DFT results

When formation of the F⁺ fragment ion from gaseous InFCl⁺ by neutral loss of InCl is calculated with ωB97M-V//ωB97X-D3(BJ) (remark: not checked against measurements), the reaction energy for dissociation at 0 K is 11.64 eV.

When removal of one neutral chlorine atom from gaseous NiHCl⁻ to leave NiH⁻ is calculated with ωB97M-V//ωB97X-D3(BJ) (remark: not checked against measurements; a ground state's spin is unsure), the reaction energy for dissociation at 0 K is 5.56 eV.

When the dissociation of gaseous NSi$_2$H$_6$⁻ into SiH$_3$N and SiH$_3$⁻ (parent molecule: disilylaminyl radical) is calculated with ωB97M-V//ωB97X-D3(BJ) (remark: not checked against measurements), the reaction energy for dissociation at 0 K is 5.60 eV.

We ran ωB97M-V//ωB97X-D3(BJ) on the gas-phase dissociation ZnEtPh⁻ → ZnPh⁻ + C2H5 (remark: not checked against measurements; the ion is at best metastable) and found that its reaction energy for dissociation at 0 K is 1.44 eV.

When the gas-phase dissociation YEtCl2⁺ → YCl2 + C2H5⁺ is calculated with ωB97M-V//ωB97X-D3(BJ) (remark: not checked against measurements), the reaction energy for dissociation at 0 K is 2.77 eV.

When the gas-phase dissociation Pd(allyl)(NH2)⁺ → Pd(allyl) + NH2⁺ is calculated with ωB97M-V//ωB97X-D3(BJ) (remark: not checked against measurements; unsure, as CCSD(T) disagrees), the reaction energy for dissociation at 0 K is 6.50 eV.

When removal of one neutral chlorine atom from gaseous FeCl(CO)$_4$⁻ to leave Fe(CO)$_4$⁻ is calculated with ωB97M-V//ωB97X-D3(BJ) (remark: not checked against measurements; the double hybrid and the other functionals disagree), the reaction energy for dissociation at 0 K is 3.59 eV.

When the gas-phase dissociation ZnMe(NEtMe)⁺ → ZnMe + NEtMe⁺ (rearranged) is calculated with ωB97M-V//ωB97X-D3(BJ) (remark: not checked against measurements), the reaction energy for dissociation at 0 K is 0.93 eV.